Calculated properties

Formula  Theory  Length of the new nickel–hydrogen bond in the first reaction product [Å]  Mayer bond order between the newly bonded Ni and H atoms in the first product  Charge on Ni in the first product from Hirshfeld population analysis [e]  d(Ge–C) of the new bond in the second product [Å]  Mayer bond order between the newly bonded Ge and C atoms in the second product  Hirshfeld (stockholder) charge on the second product's Ge atom [e]
exchange reaction Ni(CH2CHCH2)2(g) + GeH4(g) → NiH(CH2CHCH2)(g) + GeH3CH2CHCH2(g)  ωB97X-D3(BJ)  1.49  0.83  0.13  1.96  0.98  0.28